DFT results

1. non-crystalline SiO$_{2}$ having 1.4 free OH groups per nm² of surface, one impact of a neutral 5 eV F atom, incident along the normal, aimed at a point 0.1 Å from the highest Si atom, on a line that passes 1.28 Å from O at the top and 1.96 Å from H 0.1 Å above the top, slab at 0 K: r2SCAN molecular dynamics (remark: not checked against measurements; one trajectory, not a mean; a learned potential made the glass) exit angle of the OH ejected from the front (from the normal) 27 degrees